Computed values

* monoclinic ordered Rb0.75K1.25O (space group Cm): DFT (r2SCAN) calculated bandgap 2.03 eV